First-principles data

monoclinic La2O2(SO4) (space group C2/c), (310) surface plane, outermost layer O, subsurface 4 O, from the bulk band edges by r²SCAN => electron affinity 1.4 eV
tetragonal CdAs2(211) (space group I4_122), outermost layer half a plane of Cd, subsurface As, from the bulk band edges by HSE => ionization energy 5.0 eV
hexagonal Sr3(BO3)P (space group P6_3/mmc), boron monovacancy, at the defect's most favorable μ limit by r2SCAN with HSE06 band edges (remark: further charges may be stable) => formation energy with Fermi level in mid gap 6.64 eV
hieratite (K2SiF6), (331) surface plane, outermost layer 2 F, subsurface KF by r²SCAN => surface energy 0.2 J/m2
orthorhombic ZrS3 (space group Cmcm), bromine incorporated on the sulfur sublattice, Wyck. 4c, x/a = 0, y/b = 0.72, z/c = 0.25 by r2SCAN+rVV10 with HSE06 band edges => transition level above valence band (+1/-1) 1.45 eV, transition level below conduction band (+1/-1) 0.37 eV
trigonal Ca3Cu2Zn2As4 (space group P-3m1), carbon incorporated on the arsenic sublattice, defect at 2d (1/3, 2/3, 0.39), optimal synthesis conditions for its formation by r2SCAN with HSE06 band edges => formation energy with Fermi level in mid gap 1.88 eV
tetragonal BaRuRhGe2(103) (space group I-4m2), outermost layer Ru, subsurface Ge and, on the other side, outermost layer Rh, subsurface Ge by r²SCAN => mean surface energy 1.14 J/m², mean tensile surface stress averaged over directions 0.5 N/m
ZrSnS3 (space group Pnma), Nb on Zr's site by r2SCAN+rVV10 with HSE06 band edges => transition level above valence band (+1/0) 0.89 eV, transition level below conduction band (+1/0) 0.64 eV, transition level above valence band (0/-1) 1.20 eV, transition level below conduction band (0/-1) 0.33 eV, transition level above valence band (-1/-2) 1.41 eV, transition level below conduction band (-1/-2) 0.12 eV
monoclinic HfO2 (space group P2_1/c), calcium incorporated on the hafnium sublattice adjacent to barium incorporated on the hafnium sublattice by HSE (remark: the host may rearrange around Ba_Hf–Ca_Hf(0)) => metastable transition level above valence band (0/-1) 1.91 eV, metastable transition level below conduction band (0/-1) 3.78 eV
LaNb3O9 (space group P21/m), (10-1) surface, ending in La over 2 O by r²SCAN => filled surface states above valence top 0.29 eV, tensile surface stress averaged over directions 1.3 N/m
Sr7GeN6 (space group Pbcn), interstitial N by r2SCAN with HSE06 band edges (remark: further charges may be stable) => zero phonon line (hole capture at charge 0) 1.37 eV, relaxation energy (hole capture at charge 0) 0.65 eV, mean phonon energy (hole capture at charge 0) 78 meV, classical barrier to nonradiative capture (hole capture at charge 0) 0.20 eV, emission peak if radiative (hole capture at charge 0) 0.72 eV, emission width at 300 K (hole capture at charge 0) 0.56 eV
CaGa2O4 (space group P21/c), (100) surface, ending in half a plane of Ca over O, from the bulk band edges by HSE => electron affinity 2.1 eV